{"formula": "low-density amorphous structure of InGaZnO₄ at 4.75 grams per cubic centimetre", "case": "O atom (bonded to 1 In and 2 Ga; 3.75 Å from the defect) at interstitial H (charge +1; as a hydroxyl; nearest metals Zn at 2.5 Å, In at 2.6 Å, Zn at 2.6 Å, In at 2.8 Å and In at 3.0 Å)", "xc": "HSE06 on r2SCAN geometries", "remark": "such values missed their lab check; a learned potential made the glass", "nuclear quadrupole coupling constant C_Q of ¹⁷O [MHz]": 4.58}